First-principles data

* LiScC (space group F-43m), -2% strain applied along the [111] axis: r²SCAN calculated band gap 1.21 eV
* NbMo₄ (space group R-3m): GGA-PBEsol c33 390.9 GPa, c44 137.2 GPa, ν (Hill average) 0.303, vL (polycrystal) 6.448 km/s, transverse acoustic velocity vT in polycrystalline form 3.428 km/s, Debye temperature ΘD from the average sound velocity 455.4 K [experiment: Nb0.2Mo0.8 (alloy, bcc, Im-3m): Debye temperature = 461 K (calorimetric)]